Computed values

r2SCAN+rVV10 gives one NH3 molecule in glassy SiO2 (at one cell's bottleneck, in a ring of 11 Si and 11 O atoms, centred 2.2 Å from the nearest atom of the undisturbed glass, closest contact H to O 2.10 Å, at the transition state) (remark: a learned potential made the glass; a lower path may be missing) a rigid-host harmonic ω_max of the guest of 3690 cm-1, an ω_harm of the guest (2nd highest mode, fixed host) of 3620 cm-1, a rigid-host harmonic frequency ω of guest mode 3 (in descending order of frequency) of 3510 cm-1, an ω_harm of the guest (4th highest mode, fixed host) of 1660 cm-1, an ω_harm of the guest (5th highest mode, fixed host) of 1640 cm-1 and an ω_harm of the guest (6th highest mode, fixed host) of 1100 cm-1.

r2SCAN+rVV10 predicts that one H2O molecule in glassy Nb2O5 (at rest in the lowest-energy site of one cell, centered 2.37 Å from the nearest atom of the pristine glass, shortest contact H–O 1.82 Å) (remark: a learned potential made the glass; for the intact gas, which may also react with the glass) has a rigid-host harmonic ω_max of the guest of 3620 cm-1, an ω_harm of the guest (2nd highest mode, fixed host) of 3400 cm-1, a rigid-host harmonic frequency ω of guest mode 3 (in descending order of frequency) of 1570 cm-1, an ω_harm of the guest (4th highest mode, fixed host) of 820 cm-1, an ω_harm of the guest (5th highest mode, fixed host) of 700 cm-1 and an ω_harm of the guest (6th highest mode, fixed host) of 490 cm-1.

r2SCAN+rVV10 gives one HCl molecule in glassy GeSe2 (transition-state structure in one cell's limiting constriction, whose centre lies 2.19 Å from the nearest atom of the undistorted network, shortest contact 2.04 Å from guest H to host Se) (remark: a learned potential made the glass) a rigid-host harmonic ω_max of the guest of 2170 cm-1, an ω_harm of the guest (2nd highest mode, fixed host) of 500 cm-1, a rigid-host harmonic frequency ω of guest mode 3 (in descending order of frequency) of 440 cm-1, an ω_harm of the guest (4th highest mode, fixed host) of 190 cm-1 and an ω_harm of the guest (5th highest mode, fixed host) of 80 cm-1.

r2SCAN+rVV10 gives one HF molecule in amorphous As2Se3 (at one cell's lowest site, centred 2.96 Å from the nearest atom of the undisturbed glass, closest contact H to Se 2.20 Å, at rest) (remark: a learned potential made the glass) a rigid-host harmonic ω_max of the guest of 3290 cm-1, an ω_harm of the guest (2nd highest mode, fixed host) of 620 cm-1, a rigid-host harmonic frequency ω of guest mode 3 (in descending order of frequency) of 590 cm-1, an ω_harm of the guest (4th highest mode, fixed host) of 180 cm-1, an ω_harm of the guest (5th highest mode, fixed host) of 80 cm-1 and an ω_harm of the guest (6th highest mode, fixed host) of 60 cm-1.

r2SCAN+rVV10 predicts that one Ne atom in glassy Zr2Al2O7 (at one cell's bottleneck, in a ring of 4 Al, 1 Zr and 5 O atoms, centred 0.91 Å from the nearest atom of the undisturbed glass, closest contact Ne to O 2.24 Å, at the transition state) (remark: a learned potential made the glass; bonds of the glass change) has a rigid-host harmonic ω_max of the guest of 380 cm-1 and an ω_harm of the guest (2nd highest mode, fixed host) of 350 cm-1.

r2SCAN+rVV10 predicts that one Ne atom in glassy La2Si2O7 (at one cell's bottleneck, in a ring of 3 La, 2 Si and 5 O atoms, centred 1.39 Å from the nearest atom of the undisturbed glass, closest contact Ne to O 2.40 Å, at the transition state) (remark: a learned potential made the glass; bonds of the glass change; the energy may include a settling of the glass; the top is approximate, as no saddle converged) has a rigid-host harmonic ω_max of the guest of 320 cm-1 and an ω_harm of the guest (2nd highest mode, fixed host) of 170 cm-1.

r2SCAN+rVV10 gives one H2O molecule in glassy MgAl2O4 (at rest in the lowest-energy site of one cell, centered 1.96 Å from the nearest atom of the pristine glass, shortest contact H–O 1.49 Å) (remark: a learned potential made the glass; for the intact gas, which may also react with the glass) a rigid-host harmonic ω_max of the guest of 3640 cm-1, an ω_harm of the guest (2nd highest mode, fixed host) of 2890 cm-1, a rigid-host harmonic frequency ω of guest mode 3 (in descending order of frequency) of 1600 cm-1, an ω_harm of the guest (4th highest mode, fixed host) of 940 cm-1, an ω_harm of the guest (5th highest mode, fixed host) of 800 cm-1 and an ω_harm of the guest (6th highest mode, fixed host) of 610 cm-1.

r2SCAN+rVV10 gives one H2O molecule in amorphous GeSe (at one cell's bottleneck, centred 1.98 Å from the nearest atom of the undisturbed glass, closest contact H to Se 2.06 Å, at the transition state) (remark: a learned potential made the glass; a lower path may be missing) a rigid-host harmonic ω_max of the guest of 3630 cm-1, an ω_harm of the guest (2nd highest mode, fixed host) of 3260 cm-1, a rigid-host harmonic frequency ω of guest mode 3 (in descending order of frequency) of 1560 cm-1, an ω_harm of the guest (4th highest mode, fixed host) of 550 cm-1, an ω_harm of the guest (5th highest mode, fixed host) of 440 cm-1 and an ω_harm of the guest (6th highest mode, fixed host) of 360 cm-1.

r2SCAN+rVV10 gives one N2 molecule in glassy Na2Si2O5 (at rest in the lowest-energy site of one cell, centered 2.92 Å from the nearest atom of the pristine glass, shortest contact N–Na 2.46 Å) (remark: a learned potential made the glass; bonds of the glass change) a rigid-host harmonic ω_max of the guest of 2500 cm-1, an ω_harm of the guest (2nd highest mode, fixed host) of 180 cm-1, a rigid-host harmonic frequency ω of guest mode 3 (in descending order of frequency) of 170 cm-1, an ω_harm of the guest (4th highest mode, fixed host) of 160 cm-1, an ω_harm of the guest (5th highest mode, fixed host) of 100 cm-1 and an ω_harm of the guest (6th highest mode, fixed host) of 60 cm-1.

r2SCAN+rVV10 predicts that one Ne atom in amorphous SnO2 (at one cell's bottleneck, in a ring of 4 Sn and 4 O atoms, centred 1.66 Å from the nearest atom of the undisturbed glass, closest contact Ne to O 2.08 Å, at the transition state) (remark: a learned potential made the glass; bonds of the glass change) has a rigid-host harmonic ω_max of the guest of 500 cm-1 and an ω_harm of the guest (2nd highest mode, fixed host) of 320 cm-1.

r2SCAN+rVV10 gives one H2O molecule in amorphous TiSi2O6 (at one cell's bottleneck, in a ring of 4 Ti, 6 Si and 10 O atoms, centred 2.05 Å from the nearest atom of the undisturbed glass, closest contact H to O 1.82 Å, at the transition state) (remark: a learned potential made the glass; a lower path may be missing) a rigid-host harmonic ω_max of the guest of 3700 cm-1, an ω_harm of the guest (2nd highest mode, fixed host) of 3510 cm-1, a rigid-host harmonic frequency ω of guest mode 3 (in descending order of frequency) of 1570 cm-1, an ω_harm of the guest (4th highest mode, fixed host) of 700 cm-1, an ω_harm of the guest (5th highest mode, fixed host) of 650 cm-1 and an ω_harm of the guest (6th highest mode, fixed host) of 510 cm-1.

r2SCAN+rVV10 gives one H2O molecule in amorphous Hf2Si2O5N2 (at one cell's lowest site, centred 2.22 Å from the nearest atom of the undisturbed glass, closest contact H to O 1.61 Å, at rest) (remark: a learned potential made the glass; bonds of the glass change; for the intact gas, which may also react with the glass) an ω_harm of the guest (7th highest mode, fixed host) of 380 cm-1, an ω_harm of the guest (8th highest mode, fixed host) of 280 cm-1 and an ω_harm of the guest (9th highest mode, fixed host) of 180 cm-1.